[rev-vdW-DF2] Ru(cyclo[C(CHCH3)CHCHCHCH]) adsorbed on Al-terminated RuAl(100) precovered with 7.4 Al per nm², 1.07 nm² cell: d(Ru_ads–Al_surf), shortest = 2.47 Å, d(C_ads–Al_surf), shortest = 2.09 Å, maximum C-C bond length within the adsorbate = 1.52 Å, longest intra-adsorbate Ru-C bond length = 2.27 Å